| crystal | symmetry | functional | calculated bandgap energy [eV] |
|---|---|---|---|
| Sr3GaN3 | P63/m | HSE | 1.44 |